Simulation summary

[r²SCAN+rVV10//rev-vdW-DF2] oxygen transfer to the surface (MoOCl₄* → MoCl₄* + O*) on Si-terminated Mo₃Si(110) with an initial Si adatom density of 8.9 nm⁻², surface cell area 1.35 nm² (remark: the same calculation in rev-vdW-DF2 missed its lab check on clean surfaces' barriers; an adsorbed state may be short-lived; it may split as it lands; the surface itself rearranges; only an estimate, as no saddle converged): forward activation barrier from the adsorbed reactant = 1.54 eV
[rev-vdW-DF2//r²SCAN+rVV10] initially bare Si(100), with buckled dimers (p(2×2)), after adsorbing 10.2 S per nm², 1.18 nm² cell (remark: a rebuilt layer, which a real surface needn't reach; r2SCAN+rVV10 missed its lab check on level shifts): shift of the vacuum level from the unmodified surface, relative to the potential deep in the slab = 0.74 eV
[TASK] interstitial oxygen near the interface between amorphous Hf₀.₅Zr₀.₅O₂ and the underlying amorphous SiO₂, 1.2 Å from interface 1 in a-Hf₀.₅Zr₀.₅O₂, bonded to 3 Zr for q = +1 and to 3 Zr for q = -2 (remark: one site in one model; one charge is only metastable; the glass itself may hold the carrier; includes a wider rearrangement of the stack; the defect moves or rebonds away from this site; not converged with the cell's size; the same calculation in HSE06 missed its lab check): (+1/0) charge transition level above the VBM of amorphous Hf₀.₅Zr₀.₅O₂ = -0.70 eV
[RPBE-D3//r²SCAN+rVV10] RuO₄ on hydroxylated monoclinic HfO₂(001) with 7.6 bridging OH per nm², adsorbed without dissociation, 0.95/nm² (remark: not checked against measurements): adsorption energy (negative if bound) = -0.41 eV
[r²SCAN molecular dynamics] (110) surface of molybdenum, initially bare, with 28.6 hydrogen atoms added per square nanometer, recoil ejection of MoH2 from the surface, kick along the outward normal to the group MoH2 as a whole, which has 6 Mo-Mo and 5 Mo-H bonds to the surface and whose Mo lies 1.59 Å below the highest atom, 0.84 nm² cell at 0 K, one trajectory after a recoil of 6.639 eV, the departing fragment being the kicked atoms with any ligands that hung on them, less any that have broken away: magnetic moment within the departing fragment's atomic spheres at 16.19 fs = 1.11 μB, magnetic moment within the departing fragment's atomic spheres at 31.59 fs = 1.66 μB, magnetic moment within the departing fragment's atomic spheres at 49.19 fs = 1.87 μB, magnetic moment within the departing fragment's atomic spheres at 73.39 fs = 2.04 μB, magnetic moment within the departing fragment's atomic spheres at 104.42 fs = 1.91 μB, magnetic moment within the departing fragment's atomic spheres at 145.54 fs = 1.93 μB
[r²SCAN-D4//rev-vdW-DF2] the sublimation Li2(hmds)2(C5H10O)2(s) → Li2(hmds)2(C5H10O)2(g) (C5H10O has SMILES C1CCOCC1), molecular crystal, space group P21/c, 4 formula units per primitive cell (remark: the same calculation in rev-vdW-DF2 missed its lab check on differences between like compounds): electronic sublimation energy (no vibrational corrections) = 131.2 kJ/mol, heat of sublimation at 298 K (approximated as static energy − 2RT) = 126.2 kJ/mol, D4 dispersion contribution to the static sublimation energy = 100.5 kJ/mol
[r2SCAN meta-GGA] C occupying one Si site near the interface between (112̄0)-oriented 4H-SiC and its SiO₂ overlayer, site with 1 C and 3 O neighbors in amorphous SiO₂, 0.6 Å away from interface 2 (remark: one site in one model; the same calculation in HSE06 missed its lab check): effective U for charge state +1 = -0.17 eV
[HSE06 hybrid DFT] interstitial O near the β-Ga₂O₃(2̄01)/a-Al₂O₃ interface, in amorphous Al₂O₃, 3.1 Å away from interface 1, relaxed coordination 2 × Al + 1 × O in charge state +2 and 3 × Al in charge state -2 (remark: one site in one model; shallow levels aren't counted; its depth differs with its charge): stable charge with the Fermi level at the VBM of β-Ga₂O₃ = 2 e, most stable charge state q with Fermi level at the conduction-band minimum of β-Ga₂O₃ = -2 e
[ωB97M-V//ωB97X-D3(BJ)] gaseous CoHBr(CO)2(NO) (remark: spin-contaminated): singlet–triplet energy difference (triplet minus singlet) = 30.3 kJ/mol
[r2SCAN meta-GGA] TiSi2 in Cmcm: mean Bader charge on titanium = 1.25 e, mean Bader charge on silicon = -0.62 e
[HSE06 on r²SCAN geometries] amorphous Ga2O3, O atom (neighbours Ga at 1.88 Å (which has 5 O), Ga at 1.89 Å (4 O), Ga at 1.95 Å (4 O); 2.91 Å from the defect) at an O vacancy (charge 0; the missing O was bonded to 3 Ga; nearest metals Ga at 2.1 Å, Ga at 2.1 Å, Ga at 2.3 Å, Ga at 3.0 Å and Ga at 3.2 Å) (remark: such values missed their lab check; a learned potential made the glass): oxygen-17 quadrupolar coupling C_Q = 4.62 MHz, EFG asymmetry parameter η = 0.45
[r²SCAN+rVV10] a single Ni adatom on W(110) under 3% of biaxial compression: shortest adatom–W bond length at the global-minimum site = 2.39 Å, height above the topmost atom of the clean surface at the most stable adsorption site = 1.81 Å, Bader charge in the most favourable adsorption site = -0.34 e, magnitude of the Hirshfeld atomic spin population N↑ − N↓ of the adatom at the minimum-energy site = 0.00 μB
[r²SCAN+rVV10] a shorted capacitor of polar (Pca21) Hf0.5Zr0.5O2 (001) between Ti-ended TiN(111) electrodes, 8 cation planes thick, ordered alloy, rock-salt TiN strained to fit the film, abrupt single-domain model, polarization counted from cubic fluorite, polarized from bottom to top, with one added H atom between cation planes 7 and 8 from the bottom, one per 79 Å², neutral cell, planes counted from the interface that the polarization points away from (remark: not checked against measurements; the film became distorted at an interface): defect-induced band shift in cation layer 7 with respect to the Fermi level = 0.14 eV, defect-induced band shift in cation layer 8 with respect to the Fermi level = 0.05 eV
[r²SCAN on r²SCAN+rVV10 geometries] a free-standing (101) film of 8 cation layers cut from polar orthorhombic (Pca21) ZrO2, polar axis c, 1×2 cell, with 1 × (F⁻ added on the positive face and O replaced by F on the negative face) per 74 Å² cell (remark: not checked against measurements; includes the effect of the field from its faces' net charge; the bare film is only metastable): energy change relative to the clean slab per surface charge pair added, with HF uptake and H₂O release (negative if favourable) = -4.930 eV
[r²SCAN on HSE06 geometries] MgO in Fm-3m, N on O's site next to Ti on Mg's site, charge -1, spin 1, about C2 symmetry, nucleus: O with 5 Mg at 2.02 to 2.14 Å and 1 Ti at 2.20 Å, 2.2 Å from the atom with the most spin, mean of 2 alike: ¹⁷O quadrupole coupling constant = 0.18 MHz, atomic spin population (Voronoi partitioning) = 0.051 electrons
[HSE06 ΔSCF on r²SCAN+rVV10 geometries] hydroxylated α-Al2O3(0001), with 15.3 bridging OH per nm², Al atom (bonded to 3 C, and to O of the surface) of intact adsorbed Al2Me6, coverage 0.73 per nm² (remark: its lab check passed, but had no case like this; partly dissociated, with a bond stretched by over 18%; its calibration, in a metal, may not carry over): Al 2p3/2 core ionization energy (relative to the vacuum level of the surface with no adsorbate, calibrated using one experimental peak) = 77.11 eV
[PBE0-D3(BJ)/SMD//B3LYP-D4] wet-etch step in which NH₃ in water breaks the Ga-O bond of the Ga₂O₃ cluster model Ga(OH)₂(H₂O)-OGa(OH)₂(H₂O), pathway with the entering group first bound to the metal, at 1 M etchant with 3 more explicit waters (remark: this method missed its lab check; includes the metal's uptake of water; the metal may hold too few waters; forms with a further bridge, which can be much lower, were left out): Gibbs energy of the Ga–O cleavage transition state (TS2) at 25 °C measured from the reactants at infinite separation = 0.1 kJ/mol
[DD-r²SCAN] 4H-SiC in P63mc, P on Si's site next to a vacancy of C, on the hexagonal site of Si and the quasi-cubic site of C, net spin 0 μB at charge +3 and 1 μB at charge +2, in a metastable form at charge +2 (remark: the pair isn't bound at some charges; such barriers missed their lab check, and real ones can be far lower): nonradiative electron capture barrier in the Marcus approximation, charge state +3 before capture = 2.45 eV, classical activation energy for hole capture at charge +2, from the CC diagram = 0.03 eV, nonradiative hole capture barrier in the Marcus approximation, charge state +2 before capture = 0.02 eV
[HISS] H-decorated V_N near the interface of h-BN on 1L MoS₂, 1.8 Å into the h-BN from interface 1 (remark: one site in one model; includes a wider rearrangement of the stack; its depth differs with its charge; the same calculation in HSE06 missed its lab check): CTL (+2/0) referenced to the VBM of single-layer MoS₂ = 1.10 eV
[HSE06 hybrid DFT] HfO₂/SiO₂ on Si₀.₇₅Ge₀.₂₅(001) pseudomorphically strained to Si, Si atom (bonded to 1 Cl at 2.07 Å, 2 Si at 2.36 to 2.43 Å and 1 Ge at 2.41 Å; bonded to the added Cl; 0.5 Å into the Si0.75Ge0.25 from the Si0.75Ge0.25/SiO2 interface at the channel's upper face) at a Si dangling bond (backed by two Si and one Ge) with added Cl (charge 0; 0.5 Å into the amorphous SiO2 from the Si0.75Ge0.25/SiO2 interface at the channel's upper face) in a stack (remark: one small model of the interface; the alloy is an ordered stand-in): IAO-derived net atomic charge q(Si) in the ground state = 0.31 e
[CCSD(T)//ωB97X-D3(BJ)] gas-phase dissociative electron attachment e⁻ + AlMe2(dmae) → AlMe(dmae)⁻ + CH3, dmae: 2-dimethylaminoethoxo (remark: not checked against measurements): thermochemical reaction threshold ΔE(0 K) = 3.30 eV
[r²SCAN with HSE06 band edges] cubic Y2O3 in Ia-3, Fe on Y's site, on the 8a site with 6 O neighbours at a mean 2.28 Å, in the growth that favours it most, with chemical potentials relative to the elements of -2.75 eV for Fe and -8.04 eV for Y (remark: not checked against measurements): formation energy (EF = Eg/2) = 1.23 eV
[rev-vdW-DF2] Mo(CO)6 adsorbed on Si-terminated tetragonal MoSi2(112) precovered with 4.8 H per nm², 1.65 nm² cell (remark: this method missed its lab check on clean surfaces; an adsorbed state may be short-lived; it binds differently on the clean surface): weakening of adsorption relative to the clean surface (positive if weaker) = 0.08 eV
[rev-vdW-DF2] bare w-ZnO(101̄0), ordered monolayer of the carboxylic acid C11H5F17O2 (R-COOH → RCOO* + H*, R = 1H,1H,2H,2H-perfluorodecyl, H* on a surface anion), areal density 2.98 nm⁻², 1-molecule supercell (remark: this kind of calculation missed its lab check; such changes were mostly too negative): surface-dipole contribution to the work function change on coating (vacuum-level step, no band bending) = 0.42 eV